Computed values

formula & symmetry & case & theory & result \\
\hline
In2Al5As4Sb3 & R3m & +0.75% uniaxial strain along [0001] & DFT (r2SCAN) & mean transverse strain -0.157 % \\
Cs3RhF6 & C2/m & - & DFT (r2SCAN) & volume 21.3 Å³/atom \\